Simulation summary

Formula & Case & Method & Cu Hirshfeld charge (first product) [e] & Length of the new carbon–hydrogen bond in the second reaction product [Å] & C–H Mayer bond order in the second product (new bond) & Hirshfeld charge on C in the second product [e] \\
\hline
gas-phase abstraction Cu(iPr-amd) + CH3 → Cu(CH3CH(CH3)NC(CH3)NC(CH3)CH3) + CH4 & iPr-amd: N,N'-diisopropylacetamidinate & ωB97X-D3(BJ) & 0.34 & 1.10 & 1.00 & -0.17 \\